Hf2PbSrO6 (Imm2, no. 44), -0.75% biaxial strain in the (100) plane | PBEsol | optical transition energy (median): 6.832 eV | energy relative to the unstrained structure: 1.817 meV per atom | average of the two in-plane principal stresses (tension taken as positive): -2.650 GPa
MgCd2Se2Te (P3m1, no. 156) | HSE06+BSE | optical transition energy (median): 4.637 eV
Sb2S2Se (Immm) | MVS | optical transition energy (median): 2.185 eV
paratellurite (tellurium(IV) oxide), +3% biaxial strain in the (001) plane | HSE06+BSE | optical transition energy (median): 5.594 eV
magnesium dicarbide (MgC2) (P4_2/mnm, no. 136), +0.8% biaxial strain in the (001) plane | PBEsol | optical transition energy (median): 6.386 eV | energy relative to the unstrained structure: 0.993 meV per atom | average of the two in-plane principal stresses (tension taken as positive): 1.773 GPa
hexagonal dilithium peroxide (P6_3/mmc, no. 194), +1.5% uniaxial strain along [1-100] | PBEsol | optical transition energy (median): 9.251 eV | energy relative to the unstrained structure: 0.636 meV per atom | tension-positive uniaxial stress: 2.216 GPa
MgP4O8 (P-1, no. 2) | r²SCAN | optical transition energy (median): 7.233 eV
carbon dioxide (CO2) (P4_2/mnm, no. 136), at 4 GPa | MVS | optical transition energy (median): 10.64 eV
TiAg3F7 (R3m, no. 160) | revTPSS | optical transition energy (median): 6.719 eV
ordered Sr0.5Ca0.5ZrO3 (P4/mmm, no. 123) | PBEsol | optical transition energy (median): 7.391 eV
tricesium hexafluoroaluminate (Cs3AlF6) (I4/mmm, no. 139) | r²SCAN | optical transition energy (median): 14.31 eV
In2Te3 (I41md) | v2-sregTM | optical transition energy (median): 4.214 eV
elemental nitrogen (N) (P6_3/mmc, no. 194), at 0.5 GPa | HSE06+BSE | optical transition energy (median): 12.47 eV
Hf2K2O5 (C2/m, no. 12) | SCAN+rVV10 | optical transition energy (median): 9.664 eV
Sc2BaTe4O12 (P-1, no. 2), -3.6% uniaxial strain along [100], other dimensions held | r²SCAN | optical transition energy (median): 7.831 eV | energy relative to the unstrained structure: 8.645 meV per atom | tension-positive uniaxial stress: -4.267 GPa
Ga2Ca3O6 (I4/mmm, no. 139), -2% uniaxial strain along [100] | PBEsol | optical transition energy (median): 8.182 eV | energy relative to the unstrained structure: 0.378 meV per atom | tension-positive uniaxial stress: -0.477 GPa
YCa2SbO6 (Fm-3m, no. 225) | r²SCAN | optical transition energy (median): 9.240 eV
ordered Ba0.5Ca0.5Mg2As2 (Cmmm, no. 65) | r²SCAN | optical transition energy (median): 3.912 eV
CdHg3MgSe5 (Imm2), at 4.5 GPa | r2SCAN+D4 | optical transition energy (median): 4.438 eV
ordered CaZr0.5Ti0.5O3 (P4/mmm, no. 123) | r²SCAN | optical transition energy (median): 7.201 eV
chalcopyrite CuBSe2 | AM05 | optical transition energy (median): 4.524 eV
LiRbGeF6 (P312, no. 149), +3% biaxial strain in the (11-20) plane | PBEsol | optical transition energy (median): 15.14 eV | energy relative to the unstrained structure: 2.841 meV per atom | average of the two in-plane principal stresses (tension taken as positive): 1.341 GPa
LuSeH (P-6m2, no. 187) | HSE06+BSE | optical transition energy (median): 5.060 eV
gray elemental selenium, +3% shear strain between [11-20] and [0001] | HSE06+BSE | optical transition energy (median): 3.666 eV
C5N4 (R3c), +2% biaxial strain in the (11-20) plane | HSE06+BSE | optical transition energy (median): 10.55 eV
thortveitite-type scandium digermanate (C2/m, no. 12), at 6 GPa | r²SCAN | optical transition energy (median): 9.557 eV
α-carbon monoxide, -3.6% uniaxial strain along [001] | rev-vdW-DF2 | optical transition energy (median): 10.06 eV | energy relative to the unstrained structure: 0.301 meV per atom | tension-positive uniaxial stress: -0.096 GPa
chalcopyrite magnesium germanium diphosphide | r²SCAN | optical transition energy (median): 4.699 eV
calcium silicofluoride (CaSiF6) (R-3, no. 148), -1% uniaxial strain along [0001] | PBEsol | optical transition energy (median): 16.45 eV | tension-positive uniaxial stress: -0.364 GPa
PtZr2S6 (P-31m, no. 162) | mBJ | optical transition energy (median): 4.189 eV
Hf2MgO5 (Cmcm, no. 63), on the lattice of MgNb2O5 | PBEsol | optical transition energy (median): 9.301 eV
Li2TaBiO6 (R3), +3% shear strain between [0001] and [11-20] | r²SCAN | optical transition energy (median): 6.291 eV | energy relative to the unstrained structure: 3.184 meV per atom | stress in shear: 3.069 GPa